DFT results

[r2SCAN+rVV10] bare Cu(111), HfCl4 adsorbed on a full inhibitor layer of 2,2,6,6-tetramethyl-3,5-heptanedione (enol) (bound by Hthd → C11H19O2* + ½ H2; 1.3 per nm²), less one molecule per cell,, 1.48 nm² cell: d_min(Hf_molecule–Cu_surface) = 2.58 angstrom, d_min(Cl_molecule–Cu_surface) = 2.44 angstrom, elevation of the precursor's Hf above the highest non-hydrogen atom of the undisturbed layer = -2.8 angstrom, sum of the Bader net atomic charges over the adsorbed molecule = -0.34 e